DFT results

With r2SCAN, we obtain for La2MgSnO6 in P21/c an E_form of -3.08 eV per atom.